DFT results

At the DD-PBE0 on HSE06 geometries level, the (Sn_Hf + F_O) complex in monoclinic HfO2 (space group P21/c) (charge 0, spin 1/2, on the O site with 3 Hf at a mean 2.08 Å, about C1 symmetry, nucleus: O with 3 Hf at 2.13 to 2.21 Å and 1 Sn at 2.21 Å, 2.21 Å from the atom with the most spin) (remark: this charge is never the stable one) shows an a_iso(¹⁷O) of -93.5 MHz, an A_dip(¹⁷O) (A∥ = A_iso + 2A_dip) of -13.0 MHz, a ¹⁷O quadrupole coupling constant of -1.23 MHz and an integrated spin magnetization in the atom's Voronoi volume of 0.092 electrons.
At the PBEsol on HSE06 geometries level, Pd on Zr's site in monoclinic ZrO2 (space group P21/c) (charge +1, spin 1/2, about C1 symmetry, nucleus: O with 1 Pd at 2.00 Å and 2 Zr at 2.36 to 2.39 Å, with the most spin) (remark: a lower, rearranged state exists) shows an a_iso(¹⁷O) of -24.1 MHz, an A_dip(¹⁷O) (A∥ = A_iso + 2A_dip) of -83.6 MHz, a ¹⁷O quadrupole coupling constant of -5.77 MHz and an integrated spin magnetization in the atom's Voronoi volume of 0.581 electrons.
At the DD-PBE0 on HSE06 geometries level, Al on Hf's site next to Si on Hf's site in HfZrO4 (space group Pc) (polar orthorhombic phase, Hf and Zr in alternate (001) planes, charge 0, spin 1/2, about C1 symmetry, nucleus: O with 1 Hf at 2.05 Å, 1 Al at 2.08 Å, 1 Zr at 2.17 Å and 1 O at 2.19 Å, 2.19 Å from the atom with the most spin) (remark: a lower, rearranged state exists) shows an a_iso(¹⁷O) of -73.3 MHz, an A_dip(¹⁷O) (A∥ = A_iso + 2A_dip) of -46.6 MHz, a ¹⁷O quadrupole coupling constant of -3.43 MHz and an integrated spin magnetization in the atom's Voronoi volume of 0.283 electrons.
According to PBEsol on HSE06 geometries, Hf on Al's site next to interstitial H in α-Al2O3 (space group R-3c) (charge +1, spin 1/2, about C1 symmetry, nucleus: O with 3 Al at 1.85 to 2.00 Å and 1 Hf at 1.99 Å, 2.33 Å from the atom with the most spin) (remark: this charge is never the stable one) has an a_iso(¹⁷O) of -1.64 MHz, an A_dip(¹⁷O) (A∥ = A_iso + 2A_dip) of -4.20 MHz, a ¹⁷O quadrupole coupling constant of 2.34 MHz and an integrated spin magnetization in the atom's Voronoi volume of 0.024 electrons.